r2SCAN predicts that Ni_{Ga} in zinc-blende gallium phosphide (total spin moment of 3 μB in the 0 charge state and 2 μB in the -1 charge state) (remark: such energies were too low in their lab check) has a vertical emission energy for radiative electron capture at charge state 0 of 1.25 eV, an E_abs for electron photoemission to the conduction band from q = -1 (vertical) of 1.54 eV, a vertical emission energy for radiative capture of a hole by the defect in charge state -1 of 0.30 eV and a vertical hole photoionization energy of the defect in charge state 0 of 0.60 eV.
rev-vdW-DF2//r2SCAN+rVV10 predicts that the etch step (*Ge)2(*GeBr)GeBr + F2(g) → (*Ge)2GeBrF + *GeBrF (F2 breaking the Ge-Ge dimer bond) on Ge(100)(2×1) with two Br atoms per dimer (one on each Ge) (1.28 nm² surface cell) (remark: not checked against measurements) has an initial-state adsorption energy Ead (negative for binding) of -0.27 eV, a reaction energy from separated reactants to product of -5.30 eV and a reaction energy E_rxn of product formation at the best site located, referenced to infinitely separated reactants of -5.96 eV.
harmonic transition-state theory on r2SCAN+rVV10//rev-vdW-DF2 predicts that the reaction NiH(tmeda)Cl* + H* → Ni(tmeda)Cl* + H2* on Al-terminated NiAl(100) (tmeda: tetramethylethylenediamine) (remark: the same calculation in rev-vdW-DF2 missed its lab check on barriers; the saddle has no imaginary mode on a rigid slab) has a log10 k_fwd (s⁻¹ per site, unit coverages) at 200 °C of -6.0, a log10 k_fwd (s⁻¹ per site, unit coverages) at 300 °C of -2.6, a log10 k_fwd (s⁻¹ per site, unit coverages) at 400 °C of -0.2 and a log10 of the backward rate constant in site⁻¹ s⁻¹ at 300 °C and unit coverages of 5.4.
RPBE//rev-vdW-DF2 predicts that the elementary step SiCl₂CH₃* → CH₃* + SiCl₂* over Si/Ti-terminated C54-TiSi₂(131) with lattice axes ordered a < b < c has an activation energy (Ea) relative to the adsorbed reactant state of 1.70 eV.
LAK ΔSCF on r2SCAN geometries gives a Ga atom (neighbours O at 1.83, 1.86 and 1.91 Å; H at 1.60 Å; nearest metal In at 2.94 Å; 1.6 Å from the defect) at an O vacancy with one H 2.0 Å away (charge -1; as H on metal; the missing O was bonded to 3 In and 1 Ga; the metals nearest to the vacant site are Ga at 1.8 Å, In at 1.8 Å, In at 2.2 Å, In at 2.4 Å and Ga at 3.8 Å) in amorphous In-Ga-Zn-O (In:Ga:Zn = 3:2:1) (remark: not checked against measurements; a learned potential made the glass; it may ionize in a larger cell; metals trap two of the electrons, and in HSE06 such forms are almost never as stable as charge +1; without the cell's charged background, about 0.2 eV higher per unit of positive charge) a Ga 2p binding energy relative to the average for gallium in the defect-free film of -0.41 eV.
ωB97M-V/SMD//B3LYP-D4 with 12 explicit outer waters gives the aqueous equilibrium [Pd(C3H2O4)(H2O)2] + C3H2O4²⁻ ⇌ [Pd(C3H2O4)2]²⁻ + 2 H2O (ligand, in any protonation state: malonate) (remark: this method missed its lab check; the method's mean absolute error on like measurements is 2.5 log units) a log stability constant (log₁₀ K) at 25 °C of 5.6 and a ΔrG° at 25 °C of -32.0 kJ mol⁻¹.
r2SCAN+rVV10 predicts that a short-circuited capacitor of orthorhombic Pca2_1 Hf₀.₅Zr₀.₅O₂(001) with TaC(001) electrodes (8-cation-layer ordered-alloy film, NaCl-type TaC coherently strained to it, single domain, atomically abrupt interfaces, cubic fluorite as the polarization reference) (remark: not checked against measurements) has a bulk value of the average out-of-plane cation–anion polar shift of 0.29 angstrom.
DD-r2SCAN gives Ti_{Al} in zinc-blende aluminum arsenide (ground-state configuration in each charge state) (remark: not checked against measurements) a principal value of the isotropic elastic dipole tensor, P, for q = +1 and EF = E_VBM (positive = expansive) of 1.7 eV.